Computed values

Q: What does r²SCAN+U shifted to the HSE06 gap give for Bi17O33W3 (#1)?
A: The onset of direct absorption at 10 per μm is 2.02 eV.

Task: estimate the r²SCAN+rVV10 result for Rb6OCl3 (R-3c).
Answer: energy above hull 18 meV/atom, cohesive energy 2.87 eV/atom and density 2.99 g/cm³

Task: estimate the r²SCAN with HSE06 band edges result for germanium-site antimony in Ag2GeMgO4 (#82).
Answer: transition level above valence band (+1/0) 1.93 eV and transition level below conduction band (+1/0) 0.05 eV

Q: What does HSE06 + SOC give for holes in half-Heusler BiCoZr?
A: The highest power factor over relaxation time (300 K) is 16 ×10¹⁰ W/(m K² s), the highest power factor over relaxation time (600 K) is 55 ×10¹⁰ W/(m K² s) and the highest power factor over relaxation time (900 K) is 96 ×10¹⁰ W/(m K² s).

Task: estimate the r²SCAN+rVV10 result for orthorhombic BaTiO3 (100) on top of hexagonal CuAlO2 (10-10).
Answer: interface dipole -0.38 eV

Q: What does r²SCAN+rVV10 give for AcCsHgS3 (#11)?
A: The field gradient Vzz (Hg) is -16.3 ×10²¹ V/m² and the field gradient's asymmetry (Hg) is 0.54.

Task: estimate the r2SCAN result for the 193Ir Mössbauer spectrum of Ir2NbV5 (#115).
Answer: quadrupole splitting (Ir) 0.12 mm/s, field gradient Vzz (Ir) 0.71 ×10²¹ V/m² and field gradient's asymmetry (Ir) 0.97

Q: What does r2SCAN give for Ca3Hg2 (#127)?
A: The field gradient Vzz (Hg) is -6.93 ×10²¹ V/m², the field gradient's asymmetry (Hg) is 0.25, the quadrupole coupling size (Hg) is 64.8 MHz and the highest NQR line (Hg) is 32.7 MHz.

Q: What does r2SCAN give for the neutral zirconium vacancy in NNi2Zr4 (#227) (Wyckoff 16c, x = 0, y = 0, z = 0, zirconium-rich)?
A: The unrelaxed formation energy is 3.72 eV.

Task: estimate the r2SCAN result for O-form phosphoric anhydride (temperature: 600 K).
Answer: median speed (heat carriers along the worst direction) 1.9 km/s

Q: What does DD-RSH-CAM give for copper-site vanadium in BeCuGaSe3 (#8)?
A: The transition level above valence band (+1/0) is 2.11 eV and the transition level below conduction band (+1/0) is 0.22 eV.

Q: What does PBE0 give for a defect pair of hydrogen in an interstitial position and oxygen-site nitrogen in rhombohedral lanthanum aluminium oxide (#167)?
A: The transition level above valence band (+5/+4) is 0.72 eV and the transition level above valence band (0/-2) is 5.52 eV.

Task: estimate the HSE06 + SOC result for holes in zirconium disulphide (#186).
Answer: Seebeck coefficient at 300 K (doping 1e+21 per cm³) 47 μV/K

Task: estimate the r2SCAN result for BeSe2Zn (#8).
Answer: hole polaron mass 0.79 m_e

Q: What does r2SCAN give for carborundum (#186)?
A: The largest n3r is 5.13 pm/V.

Q: What does r2SCAN give for MoN2Sc (#166)?
A: The daylight through a 10 nm film is 35 %.

Q: What does r²SCAN+rVV10 give for K2MgPaS4 (#10)?
A: The computed least direct gap is 0.62 eV.

Task: estimate the r2SCAN result for Fe2As on ZnO(000-1).
Answer: interface energy 1.26 J/m²

Task: estimate the r²SCAN+U+rVV10 result for Mn3O10Zn (#1).
Answer: elastic constant (C55) 3.8 GPa, elastic constant (C15) -0.4 GPa and elastic constant (C16) -0.3 GPa

Q: What does r2SCAN give for AgPdPtZn (#99)?
A: The field gradient Vzz (Pt) is 8.28 ×10²¹ V/m² and the field gradient's asymmetry (Pt) is 0.00.

Q: What does HSE06 + SOC give for electrons in C4H14F5N2Sc (#72)?
A: The Seebeck coefficient at 600 K (doping 1e+18 per cm³) is -834 μV/K, the Seebeck coefficient at 600 K (doping 1e+19 per cm³) is -636 μV/K, the Seebeck coefficient at 600 K (doping 1e+20 per cm³) is -437 μV/K and the Seebeck coefficient at 600 K (doping 1e+21 per cm³) is -236 μV/K.

Task: estimate the r²SCAN shifted to the HSE06 gap result for CaNbO3 (#2).
Answer: onset of direct absorption at 10 per μm 2.51 eV and direct absorption at 589 nm 7.3 per μm

Task: estimate the r²SCAN + SOC result for Co3Mo2Si Laves phase.
Answer: magnetic anisotropy constant 0.49 MJ/m³ and magnetic anisotropy energy 0.073 meV per magnetic atom

Q: What does r2SCAN give for MgSeO3·2H2O (#14) (temperature: 300 K)?
A: The lattice thermal conductivity is 2.9 W/(m K), the isotopically pure lattice thermal conductivity is 2.9 W/(m K) and the heat capacity weighted anharmonic linewidth percent of frequency is 3.2.